* bare TiN(100), ordered monolayer of the sulfonic acid C4H10O3S (R-SO3H → RSO3* + ½ H2, R = butyl), 3.74 molecules per nm², 1 per cell: BEEF-vdW on rev-vdW-DF2 geometries (remark: not checked against measurements) average reaction energy per adsorbate (uncoated surface and gas as reference, negative = favourable) -2.50 eV, Φ_bare 3.15 eV
* step HCOOH* → COOH* + H* on DMPD-precovered Ru(0001) (1.3 DMPD/nm²), 1.59 nm² cell, dmpd: 2,4-dimethylpentadienyl: RPBE//rev-vdW-DF2 (remark: the saddle has no imaginary mode on a rigid slab; any barrier to entering the layer is left out) transition-state energy relative to the gas-phase reactant 0.44 eV
* the reaction IrH(CO)4* → Ir(CO)4* + H* on Ir(111) precovered with 5.8 NH per nm², 1.03 nm² cell: RPBE//rev-vdW-DF2 (remark: the layer rearranges into a higher form than its reference, and a lower one may exist; an adsorbed state may be short-lived) activation energy from the adsorbed reactant 0.11 eV
* a free-standing (100) film of 6 cation layers cut from β (C2/m) Ga2O3, indexed on a 12.2 × 3.0 × 5.8 Å cell, 2×1 cell, bare, doped with 1 In for Ga per 35 Å² cell, dopants in the second cation layer: one-shot HSE06 on r²SCAN+rVV10 orbitals and geometries (remark: not checked against measurements; the k-mesh can miss a band edge) ionisation energy I for the face near the dopant sites 8.02 eV, ionization energy at the surface far from the dopants 8.18 eV, electron affinity (EA) at the face closest to the dopants 4.10 eV, electron affinity of the far surface 4.27 eV, theoretical bandgap (counting any surface states) 3.9 eV
* hydroxylated monoclinic HfO2(-111) slab carrying 2.3 bridging and 2.3 terminal OH groups per square nanometer, band of the rock of CH2 bonded to two C (mixed with the rock of CH3 bonded to C; one mode per cell) at the reacting site after the step O-H* + Ru(EtCp)(dmpd) → O-Ru(EtCp)* + Hdmpd (dmpd = 2,4-dimethylpentadienyl), 1.3 nm² cell: r²SCAN+rVV10 (remark: not checked against measurements; the product may have lower forms) infrared intensity I⊥ (per cell, field perpendicular to the surface plane) 1.1 km/mol
* cubic diamond (C), substitutional chlorine, net spin 3 μB at charge 0 and 2 μB at charge -1: DFT-HSE06 (remark: the spin is unsure; such values missed their lab check) reorganisation energy λ for q = 0, starting at the q = -1 equilibrium geometry 0.44 eV, SHR in charge state 0, from the geometry of charge state -1 8.1, effective vibrational energy ħΩ of the charge 0 state along the 0/-1 configuration coordinate 55 meV, reorganisation energy λ for q = -1, starting at the q = 0 equilibrium geometry 0.46 eV, SHR in charge state -1, from the geometry of charge state 0 7.5, effective vibrational energy ħΩ of the charge -1 state along the 0/-1 configuration coordinate 61 meV
* β-Si3N4(0001) slab terminated by 6.0 OH and 6.0 NH per square nanometer of surface, C atom (in C11H24N3Zr; bonded to 3 H and N; one of 6 alike) of reacted ZrCp(NMe2)3 (turned into C11H24N3Zr (with H from the slab, on O)), coverage 0.67 per nm²: r²SCAN ΔSCF on r²SCAN+rVV10 geometries (remark: not checked against measurements; the surface is metastable, as it has a lower form; other products may be lower) C 1s core-level shift relative to C bonded to 3 H and N in gas-phase ZrCp(NMe2)3 -0.18 eV, initial-state part of the C 1s shift (relative to C bonded to 3 H and N in gaseous ZrCp(NMe2)3) 0.62 eV, final-state (screening) component of the C 1s core-level shift relative to C bonded to 3 H and one N neighbour in gaseous cyclopentadienyltris(dimethylamino)zirconium -0.80 eV
* an N dangling bond (backed by three Ga) with added F near the interface of SiO2 on the polar faces of GaN, 1.0 Å into the GaN from interface 2, the N face, (000-1), of GaN against SiO2: DFT-r2SCAN (remark: one site in one model; the site was built around H, so may be tight; a lower structure may be missing; not checked against measurements) binding energy Eb referenced to an isolated F atom, positive for a bound state, with the defect charge unchanged at 0 2.13 eV, E_bind(F) (relative to the isolated atom, εF at the VBM of GaN, positive if exothermic) 2.13 eV
* ligand substitution in aqueous medium ([Mo(OH)4(H2O)2] + C4H6O6 ⇄ [Mo(C4H3O6)(OH)(H2O)2] + 3 H2O), ligand, in any protonation state: L-tartrate: r²SCAN-D4/SMD//B3LYP-D4 with 12 explicit outer waters (remark: not checked against measurements, and ωB97M-V/SMD's mean absolute error on binding constants is 2.5 log units) logarithm of the equilibrium constant (log_10 K) at 25 °C 9.3
* clean W(110), band of the W-C stretch of CH bonded to two C and W (mixed with the symmetric W-C stretch of CH bonded to two C and two W; C-C stretch of CH bonded to two C and W; the lower in wavenumber of 2 such; one mode per cell) at the reacting site after the step RuCp2 → Ru(C5H5)* + C5H5*, 1.1 nm² cell: r²SCAN+rVV10 (remark: not checked against measurements; the product may have lower forms) infrared intensity I⊥ (per cell, field perpendicular to the surface plane) 0.0 km/mol
* 4H-SiC, nitrogen substitutional on carbon neighboring a chlorine substitutional on carbon, 4H polytype, charge -1, spin 1/2, on the hexagonal site of C and the hexagonal site of C, about C1 symmetry, nucleus: Si with 3 C at 1.83 to 1.84 Å and 1 Cl at 2.43 Å, with the most spin: PBEsol on HSE06 geometries N↑ − N↓ in the atom's Voronoi cell 0.246 electrons
* hydrogen atom transfer from adsorbed 1,3-cyclohexadiene to the Rh(100) surface to leave the adsorbed CH2CHCHCHCHCH ring, chd: 1,3-cyclohexadiene: rev-vdW-DF2 r(C···H) of the scissile bond in the transition structure 1.44 Å, TS imaginary mode frequency with a frozen slab (absolute value) 814 1/cm, Bader charge on the adsorbate in the transition state (net) -0.13 e, ZPE(TS) − ZPE(reactant state) -0.12 eV